Calculated properties

Calculations on a (0 1 0) slab of monoclinic Bi3AsSe2 (C2/c) (t_film = 6.9 Å) with r2SCAN yield a surface energy of 0.4 J/m².

Calculations on a (1 1 0) slab of tetragonal Pd2Ag2Al (I4/mmm) (t_film = 4.1 Å) with MS0 (remark: doubtful: it includes the strain energy of another functional's geometry) yield a surface energy of 1.3 J/m².

With PBEsol, we obtain for the (100) surface of HfGeO4 (P4/nbm) (12.7 Å film) a surface energy of 1.1 J/m².

Calculations on a (0 0 1) slab of orthorhombic TlO4Cl (Pnma) (t_film = 11.2 Å) with r²SCAN+rVV10 yield a surface energy of 0.2 J/m².

With PET-OMAD-S (machine-learned potential), we obtain for a (0 1 0) slab of monoclinic Hf2RuSi2 (C2/m) (t_film = 4.0 Å) a surface energy of 2.4 J/m².

Calculations on a (10-11) slab of rhombohedral Li2BaCd2Ge2 (R-3m) (t_film = 7.8 Å) with r2SCAN yield a surface energy of 0.7 J/m².

Calculations on a (10-10) slab of hexagonal ZrNiGa (P-62m) (t_film = 5.9 Å) with r2SCAN yield a surface energy of 2.3 J/m².

With PBEsol, we obtain for the (10-10) surface of Ca3PdIn3Sn2 (P-62m) (19.6 Å film) a surface energy of 0.8 J/m².

With PET-OMat-S (machine-learned potential), we obtain for the (010) surface of Mg2Zn3SSe4 (Cm) (4.0 Å film) a surface energy of 0.3 J/m².

With TPSS, we obtain for the (010) surface of PbSnSSe (P21/m) (4.2 Å film) (remark: doubtful: it includes the strain energy of another functional's geometry) a surface energy of 0.2 J/m².

With SevenNet-l3i5 (machine-learned potential), we obtain for a (1 1 0) slab of tetragonal Rh4NiIn5 (P4/mmm) (t_film = 8.8 Å) a surface energy of 0.9 J/m².

With r²SCAN+rVV10, we obtain for a (0 0 1) slab of monoclinic Pt3AgCu8 (C2/m) (t_film = 12.8 Å) (remark: doubtful: the cells may differ in a second way, such as a distortion that only some of them made, so their differences needn't come from the stated change) a surface energy of 2.0 J/m².

Calculations on a (1 1 0) slab of orthorhombic ScIrGa2 (Cmcm) (t_film = 11.5 Å) with PBEsol yield a surface energy of 1.9 J/m².

Calculations on a (1 0 0) slab of tetragonal Ti6RuFe (I4/mmm) (t_film = 10.6 Å) with PET-OMat-S (machine-learned potential) yield a surface energy of 1.7 J/m².

Calculations on a (1 0 0) slab of tetragonal LaAu2ZnAl (I-4m2) (t_film = 6.3 Å) with r²SCAN+SOC (remark: doubtful: it includes the strain energy of another functional's geometry) yield a surface energy of 1.2 J/m².

Calculations on a (1 1 0) slab of tetragonal RbAlO2 (rubidium aluminate) (I-42d) (t_film = 4.0 Å) with WC (remark: doubtful: it includes the strain energy of another functional's geometry) yield a surface energy of 1.3 J/m².